We ran PBE on ZnPb2Se2Te (Immm, No. 71) and found that its computed band gap is 0.00 eV.